Simulation summary

When nitrogen substituting for oxygen in amorphous gallium zinc oxide with Ga:Zn = 2:1 is calculated with HISS (remark: a learned potential made the glass; not checked against measurements, and a related check on crystals missed; a single hole may be bound too weakly), the SD of the effective U over sites is 0.56 eV.